HSE06 hybrid DFT predicts that KNaO [No. 156] (remark: doubtful: the cell and its end members may not have kept one structure) has a ΔH_mix relative to Na2O (P-3m1) and K2O (P-3m1) of -6.457 meV/atom.

HSE06 hybrid DFT gives Fr2NaAlCl6(110) [No. 225] (14.6 Å film) a mean NN distance of 2.635 Å, a z_max − z_min of the slab's atomic positions of 14.25 Å and a shortest interatomic distance d_min of 2.231 Å.

vdW-DF-C09 gives Ba4Se3Te [I4/mmm] an isotropic shear modulus μ (Hill approximation) of 22.13 GPa, a Young's modulus (Voigt–Reuss–Hill average) of 55.99 GPa, an elastic stiffness c11 of 97.82 GPa, an elastic stiffness c12 of 10.65 GPa, an elastic stiffness c13 of 10.67 GPa and an elastic stiffness c33 of 97.36 GPa.

DFT (PBEsol) gives GaGe2Bi [No. 122] a V/N of 27.3 Å^3/atom.

DD-r2SCANH predicts that Mo(Te) (site 2 of 5) in Ga7Te10 [No. 155] (1 in 20) has a computed largest spacing between adjacent energy levels near the Fermi level of 1.504 eV, a computed highest occupied to lowest unoccupied eigenvalue gap of 1.504 eV, a total magnetization of the cell of 4 μ_B and a maximum local spin moment of 3.442 μ_B.

HSE06+D3 predicts that a 2D sheet of LiAlP2S6 [No. 15] (2 layers) has an E_vac − E_CBM of 3.24 eV.

PET-OMat-S (machine-learned potential) predicts that ordered LiBa0.5Ca0.5Bi [No. 12] has an isotropic shear modulus μ (Hill approximation) of 22.96 GPa, a Young's modulus (Voigt–Reuss–Hill average) of 54.37 GPa, a ν (Hill average) of 0.184, a longitudinal acoustic velocity (polycrystalline average) of 3.241 km/s, an isotropic aggregate V_S of 2.017 km/s and a θ_D from elastic constants of 213.3 K.

r2SCAN meta-GGA gives Co2WSiGe [No. 63] an isotropic aggregate V_S of 2.370 km/s and a θ_D from elastic constants of 341.5 K.